Relaxed structures from a DFT study of interstitial H near the interface of SiO2 on GaN(1-100)

They can include metastable forms and reference structures, such as a clean host or a free molecule. Learned potentials proposed many of the starting structures, and made any amorphous part.

A periodic cell (Ga80H5N80O70Si35, charge +1), relaxed in r2SCAN:
270
Lattice="12.7344 0 0 0 10.3688 0 -0.7418 0.9081 25.2844" pbc="T T T"
N 10.898 4.707 0.41
Ga 10.91 2.732 0.597
N 4.579 4.848 0.623
Ga 1.401 8.041 0.623
N 10.853 9.892 0.645
N 1.468 10.029 0.599
Ga 1.408 2.795 0.68
N 7.718 4.612 0.69
N 1.401 4.748 0.666
Ga 10.935 7.935 0.653
Ga 7.744 8.019 0.694
Ga 4.598 2.887 0.799
Ga 4.558 8.069 0.816
N 4.627 10.022 0.826
Ga 7.738 2.7 0.947
N 7.702 9.99 0.898
Ga 12.526 0.239 1.5
Ga 9.34 5.365 1.549
Ga 12.49 5.423 1.475
N 12.516 2.188 1.57
Ga 2.973 5.479 1.598
N 9.347 7.312 1.625
N 12.55 7.376 1.586
Ga 9.349 0.213 1.729
Ga 2.991 0.285 1.695
N 2.985 2.236 1.677
N 9.411 2.157 1.724
Ga 6.175 5.429 1.655
N 2.929 7.421 1.678
N 6.168 7.372 1.686
Ga 6.153 0.27 1.839
N 6.116 2.21 1.829
N 12.508 4.784 3.347
Ga 12.514 2.822 3.414
N 2.975 4.809 3.434
N 9.351 4.773 3.416
Ga 12.533 8.006 3.426
N 12.53 9.97 3.373
Ga 9.376 2.821 3.522
Ga 2.97 2.854 3.501
N 6.156 4.801 3.492
Ga 2.945 8.025 3.508
Ga 6.164 7.999 3.526
Ga 9.354 7.969 3.468
N 9.354 9.927 3.526
N 2.969 9.982 3.499
Ga 6.152 2.852 3.606
N 6.152 9.948 3.609
Ga 1.355 5.427 4.34
Ga 10.949 5.418 4.346
Ga 1.355 0.248 4.371
Ga 10.966 0.222 4.381
N 1.36 2.204 4.376
N 7.778 2.185 4.444
N 10.966 2.178 4.409
Ga 4.55 5.442 4.401
Ga 7.771 5.421 4.391
N 1.357 7.378 4.413
N 4.544 7.387 4.425
N 7.767 7.364 4.422
N 10.96 7.367 4.389
Ga 4.543 0.247 4.458
Ga 7.773 0.227 4.455
N 4.54 2.201 4.454
Ga 1.364 2.833 6.215
Ga 10.944 2.827 6.234
N 1.365 4.789 6.191
N 4.561 4.793 6.238
N 7.764 4.782 6.231
N 10.939 4.783 6.198
Ga 10.957 8.006 6.233
N 1.368 9.971 6.212
N 10.952 9.96 6.223
Ga 4.554 2.84 6.27
Ga 7.769 2.829 6.268
Ga 1.371 8.016 6.25
Ga 4.548 8.016 6.268
Ga 7.76 8.007 6.259
N 4.547 9.965 6.274
N 7.76 9.958 6.277
N 2.951 2.192 7.142
Ga 2.952 5.43 7.136
Ga 6.166 5.425 7.149
Ga 12.519 5.424 7.145
N 6.164 2.192 7.161
N 9.359 2.189 7.18
N 12.522 2.189 7.154
Ga 9.359 5.418 7.15
N -0.198 7.375 7.205
N 2.953 7.382 7.202
N 6.149 7.374 7.168
N 9.367 7.369 7.158
Ga -0.205 10.603 7.155
Ga 2.948 10.607 7.16
Ga 6.152 10.604 7.161
Ga 9.365 10.602 7.155
Ga -0.222 2.833 8.976
Ga 2.962 2.834 8.96
Ga 6.167 2.836 8.986
Ga 9.345 2.83 9.015
N -0.22 4.79 8.992
N 2.955 4.792 8.972
N 6.171 4.789 8.992
N 9.354 4.781 8.996
Ga 6.142 8.013 9.004
Ga 9.369 8.013 8.985
N -0.207 9.962 8.991
N 2.954 9.966 8.991
N 6.144 9.961 8.986
N 9.352 9.967 8.99
Ga -0.182 8.015 9.055
Ga 2.955 8.022 9.056
N 1.372 2.175 9.856
N 4.566 2.181 9.86
N 7.743 2.206 9.948
N 10.935 2.197 9.938
Ga 4.559 5.437 9.872
Ga 7.769 5.403 9.93
Ga 10.93 5.411 9.946
Ga 1.37 5.453 9.905
N 7.764 7.355 9.863
Ga 1.377 10.579 9.931
Ga 4.549 10.59 9.904
Ga 7.737 10.619 9.873
Ga 10.944 10.607 9.905
N 4.548 7.386 9.982
N 10.951 7.364 9.954
N 1.398 7.397 10.083
Ga 1.385 2.871 11.625
Ga 7.766 8.028 11.644
Ga 4.554 2.843 11.652
N 1.36 4.834 11.721
N 4.564 4.8 11.681
N 4.526 9.955 11.729
N 7.72 9.973 11.677
N 10.942 9.952 11.726
Ga 7.717 2.83 11.802
Ga 10.941 2.848 11.768
N 7.788 4.772 11.796
N 10.907 4.796 11.807
Ga 4.57 8.021 11.841
Ga 10.951 8.005 11.769
N 1.381 9.933 11.761
Ga 1.407 8.013 12.01
N 2.956 2.231 12.52
N 9.339 2.146 12.64
N -0.158 2.151 12.601
N 6.244 7.328 12.619
Ga 9.321 10.581 12.593
N 6.093 2.134 12.711
Ga -0.214 5.375 12.746
Ga 2.984 5.41 12.651
Ga 6.148 5.371 12.652
N 9.316 7.415 12.658
Ga -0.207 10.549 12.683
Ga 6.13 10.537 12.662
Ga 2.957 10.617 12.716
Ga 9.34 5.433 12.804
N -0.25 7.33 12.922
N 3.092 7.366 13.11
H 9.364 2.428 13.622
Si 0.054 2.773 14.217
Si 2.91 2.867 14.16
O 6.023 4.4 14.192
O 2.909 4.456 14.165
O 6.089 9.536 14.198
O 9.157 9.776 14.201
H 2.867 10.298 14.195
Si 5.77 2.828 14.308
O -0.186 4.352 14.259
Si 6.358 7.961 14.262
Si 9.204 8.177 14.254
O -0.264 9.639 14.276
Si 12.13 8.094 14.512
O 9.451 5.008 14.597
O 1.516 2.311 14.779
O 4.29 2.353 14.824
Si 3.611 7.479 14.88
O 7.819 7.599 14.906
O 11.654 1.947 15.035
O 5.191 7.079 14.963
O 10.587 7.755 14.963
O 6.706 2.129 15.405
O 3.66 8.927 15.665
O 0.143 7.447 15.789
O 2.804 6.475 15.861
Si 9.358 4.696 16.161
Si 11.414 2.334 16.566
O 10.392 3.544 16.649
O 7.925 4.087 16.568
Si 7.213 2.684 16.819
O 8.129 1.409 17.246
O 0.082 2.72 17.241
O 9.617 5.867 17.255
Si 3.864 9.194 17.259
O 10.769 1.072 17.377
Si 0.064 7.664 17.396
Si 2.737 6.462 17.49
O 0.334 9.246 17.632
O 2.767 10.333 17.629
O 6.194 2.97 18.014
O 1.195 6.66 17.972
O 3.595 7.755 17.968
O 5.263 9.671 17.97
Si 9.375 1.144 18.157
O 3.354 5.141 18.18
O 11.399 7.412 18.193
H 9.99 9.354 18.182
Si 1.433 10.05 18.5
Si 10.124 6.503 18.634
O 9.295 9.869 18.639
Si 0.417 2.557 18.813
O 0.834 1.036 19.105
O 1.55 3.58 19.208
O 8.921 7.479 19.158
O 4.057 2.809 19.331
O 9.332 2.08 19.441
Si 3.053 4.067 19.363
Si 5.648 2.612 19.484
O 11.834 2.954 19.641
Si 5.597 9.916 19.557
O 1.837 9.067 19.686
O 5.991 1.08 19.825
O 10.455 5.593 19.941
Si 8.568 8.844 19.885
O 7.005 9.132 19.941
Si 10.593 2.363 20.456
O 4.34 9.544 20.512
O 6.313 3.497 20.671
O 3.193 4.667 20.841
O 3.285 7.223 20.838
Si 2.923 8.776 20.826
O 11.002 0.9 20.959
O 8.171 5.322 21.132
O 5.501 5.915 21.223
O 9.461 9.161 21.175
Si 9.767 5.071 21.34
O 10.08 3.48 21.485
Si 6.672 4.826 21.524
Si 3.896 5.926 21.526
O 12.084 8.952 21.794
Si 10.782 9.92 21.826
O 2.094 9.123 22.155
O 10.36 5.762 22.702
Si 0.619 9.262 22.814
O 6.684 4.677 23.139
O 3.479 5.851 23.093
O 0.331 10.849 23.115
O 10.534 10.44 23.311
O 2.636 0.895 23.839
O 8.217 11.051 23.814
O 8.274 6.58 23.911
O 5.435 11.086 23.881
Si 9.879 6.463 24.108
O 5.639 6.822 24.119
Si 6.898 5.843 24.245
O 0.571 8.402 24.171
Si 9.743 1.046 24.299
Si 1.101 1.284 24.265
O 10.095 2.609 24.357
O 0.777 2.845 24.357
Si 4.047 6.648 24.372
O 10.425 7.936 24.352
Si 6.866 1.181 24.544
Si 4.036 1.311 24.501
O 4.08 2.908 24.537
O 3.499 8.134 24.519
H 7.063 8.724 24.471
O 6.97 2.755 24.658
H 0.691 6.002 24.987

A periodic cell (Ga80H5N80O70Si35, charge +1), relaxed in r2SCAN:
270
Lattice="12.7344 0 0 0 10.3688 0 -0.7418 0.9081 25.2844" pbc="T T T"
N 10.896 4.707 0.417
Ga 10.907 2.73 0.597
N 4.577 4.843 0.625
Ga 1.394 8.042 0.614
N 10.85 9.893 0.644
N 1.462 10.031 0.596
Ga 1.405 2.795 0.683
N 7.717 4.613 0.694
N 1.397 4.748 0.668
Ga 10.933 7.938 0.657
Ga 7.74 8.018 0.694
Ga 4.594 2.883 0.801
Ga 4.552 8.063 0.806
N 4.621 10.017 0.824
Ga 7.733 2.7 0.947
N 7.698 9.987 0.899
Ga 12.521 0.239 1.499
Ga 12.487 5.424 1.477
N 12.512 2.188 1.571
Ga 9.338 5.365 1.553
Ga 2.97 5.479 1.596
N 9.344 7.312 1.626
N 12.549 7.376 1.588
Ga 9.345 0.212 1.727
Ga 2.986 0.283 1.693
N 2.982 2.233 1.679
N 9.407 2.156 1.724
Ga 6.172 5.427 1.656
N 2.923 7.42 1.672
N 6.162 7.37 1.683
Ga 6.147 0.267 1.837
N 6.112 2.207 1.831
N 12.506 4.784 3.349
Ga 12.512 2.822 3.415
N 2.972 4.808 3.433
N 9.349 4.772 3.419
Ga 12.532 8.006 3.427
N 12.528 9.97 3.373
Ga 9.373 2.82 3.522
Ga 2.967 2.853 3.502
N 6.154 4.8 3.493
Ga 2.942 8.024 3.503
Ga 6.159 7.998 3.523
Ga 9.351 7.97 3.468
N 9.351 9.927 3.526
N 2.966 9.98 3.498
Ga 6.149 2.851 3.607
N 6.149 9.947 3.609
Ga 1.353 5.427 4.34
Ga 10.947 5.418 4.347
Ga 1.353 0.248 4.371
Ga 10.963 0.221 4.381
N 1.357 2.203 4.378
N 7.776 2.185 4.446
N 10.963 2.178 4.41
Ga 4.548 5.441 4.401
Ga 7.769 5.42 4.391
N 1.356 7.378 4.412
N 4.54 7.386 4.424
N 7.763 7.364 4.42
N 10.958 7.367 4.389
Ga 4.54 0.246 4.457
Ga 7.769 0.226 4.454
N 4.537 2.2 4.456
Ga 1.363 2.833 6.216
Ga 10.942 2.827 6.236
N 1.364 4.789 6.192
N 4.559 4.793 6.239
N 7.762 4.782 6.232
N 10.938 4.783 6.199
Ga 1.37 8.016 6.248
Ga 10.955 8.006 6.232
N 1.367 9.971 6.213
N 10.951 9.96 6.224
Ga 4.553 2.84 6.271
Ga 7.767 2.829 6.269
Ga 4.546 8.016 6.265
Ga 7.757 8.008 6.257
N 4.545 9.965 6.274
N 7.758 9.959 6.277
N 2.95 2.193 7.146
Ga 2.95 5.43 7.136
Ga 6.165 5.425 7.149
Ga 9.357 5.418 7.15
Ga 12.518 5.423 7.144
N 6.163 2.193 7.164
N 9.358 2.189 7.182
N 12.521 2.188 7.156
N -0.199 7.375 7.204
N 2.951 7.382 7.202
N 6.147 7.375 7.168
N 9.364 7.369 7.156
Ga -0.206 10.602 7.155
Ga 2.947 10.607 7.16
Ga 6.15 10.605 7.161
Ga 9.363 10.602 7.156
Ga -0.222 2.832 8.979
Ga 2.961 2.834 8.964
Ga 6.167 2.838 8.989
Ga 9.344 2.83 9.018
N -0.22 4.789 8.992
N 2.953 4.792 8.972
N 6.17 4.791 8.992
N 9.354 4.78 8.996
Ga 6.141 8.014 9.003
Ga 9.367 8.014 8.982
N -0.206 9.961 8.992
N 2.955 9.967 8.993
N 6.144 9.963 8.987
N 9.352 9.968 8.992
Ga -0.182 8.014 9.051
Ga 2.955 8.023 9.054
N 1.372 2.174 9.862
N 4.567 2.183 9.866
N 10.935 2.197 9.942
Ga 4.558 5.438 9.87
Ga 7.769 5.404 9.929
Ga 10.93 5.408 9.944
Ga 1.369 5.451 9.905
N 7.763 7.357 9.863
N 10.95 7.362 9.947
Ga 1.379 10.579 9.932
Ga 4.55 10.592 9.906
Ga 7.736 10.621 9.874
Ga 10.945 10.607 9.905
N 7.742 2.208 9.952
N 4.548 7.389 9.983
N 1.398 7.395 10.081
Ga 1.386 2.867 11.634
Ga 7.765 8.034 11.643
Ga 4.557 2.845 11.659
N 1.361 4.83 11.722
N 4.563 4.802 11.677
N 4.53 9.961 11.733
N 7.718 9.978 11.679
N 10.946 9.951 11.728
Ga 7.717 2.833 11.807
Ga 10.943 2.844 11.773
N 7.789 4.776 11.797
N 10.906 4.793 11.804
Ga 4.572 8.027 11.84
Ga 10.945 8.004 11.757
N 1.385 9.931 11.762
Ga 1.409 8.011 12.001
N 2.958 2.23 12.527
N -0.156 2.147 12.613
N 9.34 2.147 12.644
Ga 2.985 5.407 12.649
Ga 6.147 5.382 12.642
N 6.244 7.337 12.62
Ga 9.322 10.584 12.592
N 6.096 2.147 12.727
Ga -0.216 5.358 12.747
N 9.316 7.418 12.656
Ga -0.203 10.548 12.684
Ga 6.132 10.549 12.671
Ga 2.96 10.616 12.72
Ga 9.342 5.436 12.8
N -0.253 7.317 12.904
N 3.093 7.366 13.112
H 9.364 2.421 13.629
Si 0.05 2.757 14.24
Si 2.912 2.868 14.168
O 6.001 4.433 14.188
O 2.9 4.457 14.165
O 6.088 9.541 14.203
O 9.164 9.777 14.196
H 2.875 10.291 14.198
Si 5.773 2.859 14.323
O -0.197 4.338 14.266
Si 6.362 7.967 14.264
Si 9.204 8.181 14.253
O -0.235 9.618 14.275
Si 12.122 8.082 14.474
O 9.475 5.025 14.595
O 1.521 2.31 14.792
O 4.295 2.365 14.833
Si 3.618 7.475 14.875
O 7.823 7.6 14.905
O 5.197 7.085 14.969
O 10.593 7.755 14.957
O 11.676 1.897 15.052
O 6.728 2.212 15.424
O 0.139 7.391 15.746
O 3.651 8.912 15.683
O 2.814 6.458 15.855
Si 9.412 4.686 16.153
Si 11.394 2.256 16.591
O 10.41 3.505 16.605
O 7.959 4.172 16.613
Si 7.28 2.732 16.84
O 8.215 1.472 17.181
O 9.798 5.868 17.236
O 0.056 2.674 17.273
Si 0.182 7.647 17.316
Si 3.888 9.166 17.277
O 10.773 1.008 17.413
Si 2.777 6.411 17.48
O 0.382 9.212 17.603
O 2.796 10.311 17.659
O 1.202 6.589 17.945
O 3.584 7.722 17.976
O 5.282 9.618 17.99
O 6.267 2.986 18.053
Si 9.355 1.067 18.2
O 3.391 5.098 18.168
O 11.42 7.522 18.255
H 11.253 8.439 18.543
Si 1.466 10.024 18.519
Si 10.027 6.487 18.675
Si 0.428 2.514 18.833
O 9.104 9.973 18.787
O 0.824 0.979 19.125
O 8.89 7.501 19.132
O 1.616 3.499 19.154
O 9.391 2.21 19.345
O 4.127 2.794 19.369
Si 3.095 4.024 19.36
Si 5.72 2.576 19.507
Si 5.609 9.868 19.586
O 11.916 2.942 19.742
O 1.819 8.988 19.675
O 6.044 1.033 19.812
Si 8.532 8.913 19.858
O 10.466 5.619 19.957
O 6.93 9.009 20.039
Si 10.584 2.372 20.435
O 4.292 9.58 20.501
O 6.373 3.438 20.718
O 3.16 4.671 20.824
Si 2.913 8.768 20.837
O 10.898 0.883 20.94
O 3.319 7.228 20.878
O 8.18 5.323 21.128
O 5.497 5.85 21.216
O 9.435 9.069 21.204
Si 9.769 5.067 21.363
O 10.091 3.486 21.488
Si 6.693 4.797 21.535
Si 3.897 5.898 21.532
O 12.059 8.972 21.771
Si 10.716 9.9 21.812
O 2.06 9.136 22.142
O 10.364 5.763 22.717
Si 0.584 9.282 22.801
O 3.482 5.816 23.1
O 0.314 10.869 23.108
O 6.716 4.676 23.151
O 10.523 10.43 23.309
O 2.628 0.891 23.837
O 8.21 11.052 23.816
O 8.277 6.595 23.924
O 5.428 11.082 23.881
Si 9.879 6.469 24.119
O 5.635 6.813 24.113
O 0.548 8.42 24.158
Si 9.74 1.043 24.294
Si 1.094 1.288 24.261
Si 6.904 5.85 24.25
O 10.091 2.607 24.358
O 0.78 2.851 24.359
Si 4.044 6.633 24.37
O 10.434 7.937 24.361
Si 6.859 1.177 24.544
Si 4.029 1.307 24.499
O 4.072 2.904 24.537
O 3.489 8.117 24.512
H 7.052 8.723 24.47
O 6.955 2.751 24.661
H 0.687 5.998 24.987

A periodic cell (Ga80H5N80O70Si35, charge +1), relaxed in r2SCAN:
270
Lattice="12.7344 0 0 0 10.3688 0 -0.7418 0.9081 25.2844" pbc="T T T"
N 10.89 4.702 0.412
Ga 10.903 2.724 0.589
N 4.572 4.84 0.623
Ga 1.392 8.039 0.616
N 10.847 9.887 0.633
N 1.46 10.028 0.595
Ga 1.401 2.792 0.68
N 7.713 4.609 0.691
N 1.393 4.745 0.665
Ga 10.93 7.934 0.655
Ga 7.735 8.014 0.692
Ga 4.59 2.88 0.798
Ga 4.549 8.061 0.806
N 4.619 10.014 0.82
Ga 7.73 2.695 0.943
N 7.695 9.984 0.894
Ga 12.518 0.235 1.495
Ga 12.484 5.42 1.475
N 12.507 2.185 1.565
Ga 9.333 5.36 1.552
Ga 2.966 5.476 1.595
N 9.339 7.308 1.622
N 12.545 7.372 1.585
Ga 9.342 0.208 1.721
Ga 2.983 0.28 1.691
N 2.978 2.23 1.676
N 9.404 2.152 1.718
Ga 6.167 5.423 1.655
N 2.92 7.417 1.671
N 6.159 7.367 1.681
Ga 6.144 0.264 1.835
N 6.109 2.204 1.827
N 12.501 4.78 3.346
Ga 12.506 2.818 3.411
N 2.968 4.805 3.431
N 9.344 4.768 3.416
Ga 12.527 8.003 3.425
N 12.523 9.966 3.368
Ga 2.963 2.85 3.499
Ga 9.369 2.816 3.518
N 6.149 4.796 3.49
Ga 2.938 8.021 3.502
Ga 6.155 7.995 3.522
Ga 9.346 7.966 3.465
N 9.347 9.923 3.519
N 2.962 9.977 3.495
Ga 6.145 2.847 3.604
N 6.144 9.944 3.605
Ga 1.348 5.424 4.337
Ga 10.942 5.414 4.345
Ga 1.348 0.244 4.367
Ga 10.959 0.218 4.377
N 1.352 2.2 4.372
N 7.772 2.181 4.441
N 10.958 2.174 4.405
Ga 4.543 5.438 4.399
Ga 7.764 5.417 4.389
N 1.351 7.375 4.41
N 4.537 7.382 4.422
N 7.759 7.361 4.417
N 10.953 7.363 4.385
Ga 4.535 0.243 4.455
Ga 7.765 0.222 4.45
N 4.532 2.197 4.452
Ga 1.357 2.83 6.212
Ga 10.936 2.823 6.232
N 1.358 4.785 6.188
N 4.553 4.789 6.236
N 7.756 4.779 6.229
N 10.932 4.779 6.196
Ga 1.365 8.012 6.247
Ga 10.95 8.003 6.23
N 1.362 9.967 6.208
N 10.945 9.956 6.219
Ga 4.547 2.836 6.269
Ga 7.761 2.825 6.266
Ga 4.541 8.012 6.264
Ga 7.753 8.004 6.255
N 4.54 9.962 6.271
N 7.753 9.955 6.273
N 2.943 2.189 7.14
Ga 2.945 5.427 7.133
Ga 6.159 5.421 7.147
Ga 9.351 5.415 7.148
Ga 12.512 5.421 7.141
N 6.157 2.189 7.159
N 9.352 2.185 7.177
N 12.514 2.185 7.151
N -0.205 7.372 7.2
N 2.946 7.379 7.199
N 6.143 7.371 7.165
N 9.36 7.366 7.153
Ga 2.941 10.604 7.157
Ga 6.144 10.601 7.158
Ga 9.358 10.598 7.152
Ga 12.522 10.599 7.152
Ga -0.23 2.829 8.974
Ga 2.952 2.831 8.96
Ga 6.159 2.833 8.986
Ga 9.336 2.827 9.014
N -0.227 4.786 8.987
N 2.948 4.788 8.969
N 6.164 4.786 8.989
N 9.347 4.777 8.993
Ga 6.136 8.01 9.002
Ga 9.363 8.01 8.981
N -0.212 9.959 8.987
N 2.948 9.963 8.988
N 6.138 9.959 8.983
N 9.346 9.965 8.986
Ga -0.187 8.011 9.051
Ga 2.949 8.019 9.053
N 1.362 2.171 9.856
N 4.557 2.178 9.859
N 7.734 2.204 9.947
N 10.927 2.194 9.936
Ga 1.363 5.449 9.901
Ga 4.552 5.434 9.87
Ga 7.762 5.4 9.928
Ga 10.923 5.407 9.941
N 7.758 7.352 9.86
N 10.945 7.36 9.948
Ga 1.371 10.576 9.93
Ga 4.542 10.587 9.903
Ga 7.731 10.617 9.87
Ga 10.938 10.604 9.902
N 4.543 7.384 9.98
N 1.393 7.394 10.078
Ga 1.371 2.866 11.627
Ga 7.764 8.029 11.64
Ga 4.542 2.84 11.652
N 1.353 4.829 11.715
N 4.556 4.798 11.678
N 10.938 9.949 11.721
N 4.522 9.953 11.728
N 7.714 9.973 11.674
Ga 7.706 2.827 11.803
Ga 10.932 2.844 11.767
N 7.781 4.77 11.795
N 10.9 4.792 11.8
Ga 4.568 8.019 11.84
Ga 10.947 8.002 11.762
N 1.376 9.93 11.759
Ga 1.402 8.01 12.004
N 2.942 2.225 12.518
N -0.172 2.147 12.608
N 9.33 2.143 12.638
Ga 2.976 5.406 12.648
Ga 6.14 5.37 12.648
N 6.244 7.328 12.617
Ga 9.317 10.579 12.588
N 6.08 2.136 12.713
Ga -0.221 5.369 12.741
N 9.313 7.414 12.655
Ga -0.212 10.545 12.684
Ga 6.125 10.541 12.661
Ga 2.951 10.612 12.716
Ga 9.337 5.434 12.793
N -0.254 7.323 12.908
N 3.095 7.362 13.112
H 9.358 2.416 13.622
Si 0.032 2.769 14.23
Si 2.888 2.863 14.158
O 5.999 4.406 14.189
O 2.883 4.45 14.158
O 6.092 9.538 14.195
O 9.162 9.771 14.193
H 2.87 10.286 14.194
Si 5.748 2.833 14.312
O -0.198 4.35 14.255
Si 6.366 7.965 14.257
Si 9.212 8.176 14.253
O -0.257 9.625 14.273
Si 12.134 8.081 14.501
O 9.469 5.027 14.59
O 1.498 2.304 14.781
O 4.268 2.354 14.822
Si 3.622 7.472 14.879
O 7.824 7.601 14.911
O 5.206 7.085 14.968
O 10.594 7.743 14.958
O 11.635 1.95 15.053
O 6.673 2.137 15.412
O 3.659 8.914 15.681
O 0.163 7.401 15.753
O 2.842 6.446 15.856
Si 9.363 4.685 16.143
O 7.915 4.108 16.526
Si 11.395 2.314 16.596
O 10.424 3.582 16.656
Si 7.254 2.676 16.804
O 8.23 1.448 17.135
O 0.069 2.713 17.264
O 9.557 5.876 17.271
Si 3.887 9.165 17.275
O 10.788 1.056 17.412
Si 0.123 7.629 17.357
Si 2.783 6.419 17.483
O 0.394 9.203 17.579
O 2.806 10.308 17.674
O 1.237 6.615 17.945
O 6.283 2.941 18.05
O 3.634 7.714 17.972
O 5.293 9.625 17.987
Si 9.367 1.089 18.172
O 3.406 5.101 18.174
O 11.476 7.336 18.178
H 8.073 7.229 18.521
Si 1.444 10.009 18.498
Si 10.214 6.472 18.593
Si 0.434 2.514 18.823
O 9.075 9.997 18.766
O 0.822 0.981 19.103
O 8.838 7.495 19.058
O 1.619 3.497 19.169
O 9.371 2.215 19.333
O 4.133 2.787 19.358
Si 3.1 4.022 19.355
Si 5.721 2.566 19.506
Si 5.594 9.871 19.583
O 11.907 2.941 19.724
O 1.82 9.003 19.679
O 6.05 1.024 19.84
Si 8.538 9.008 19.879
O 10.435 5.676 19.969
O 6.937 8.99 20.015
Si 10.574 2.381 20.415
O 4.304 9.555 20.51
O 6.374 3.444 20.708
O 3.177 4.649 20.829
Si 2.906 8.758 20.83
O 10.872 0.887 20.927
O 3.303 7.215 20.867
O 8.16 5.349 21.112
O 5.493 5.859 21.214
O 9.481 9.025 21.172
Si 9.751 5.084 21.354
O 10.073 3.502 21.458
Si 6.683 4.8 21.534
Si 3.888 5.894 21.529
O 12.082 8.97 21.77
Si 10.754 9.901 21.799
O 2.077 9.129 22.151
O 10.347 5.762 22.713
Si 0.602 9.276 22.806
O 6.718 4.673 23.146
O 3.476 5.816 23.097
O 0.313 10.862 23.11
O 10.511 10.42 23.289
O 2.625 0.892 23.835
O 8.205 11.046 23.806
O 8.269 6.597 23.922
O 5.425 11.08 23.875
Si 9.872 6.467 24.119
O 5.63 6.807 24.107
Si 6.9 5.847 24.25
O 0.553 8.414 24.161
Si 9.736 1.035 24.283
Si 1.092 1.287 24.261
O 10.089 2.599 24.346
O 0.773 2.849 24.356
Si 4.039 6.631 24.368
O 10.431 7.934 24.357
Si 6.856 1.174 24.54
Si 4.026 1.306 24.496
O 4.072 2.902 24.534
O 3.488 8.116 24.512
H 7.043 8.721 24.468
O 6.956 2.748 24.656
H 0.683 5.996 24.985
